First-principles data

compound	symmetry	system	theory	remark	result
BaHg2	#74	-	BEEF-vdW	doubtful	average volume per atom 34.7 Å^3/atom
Co3Ir2Si5	#123	-	r²SCAN+rVV10	-	net magnetic moment μ 0.25 μ_B/atom
Ta5Fe4Cu	#123	on the lattice of Hf5Fe4Cu	DFT (PBEsol)	-	net magnetic moment μ 0.37 μ_B/atom
Ba3Tb2O5Cl2	I4/mmm	+2.4% biaxial strain in the (110) plane, other dimensions held	r2SCAN meta-GGA	-	max. atomic spin moment m_s 5.835 μB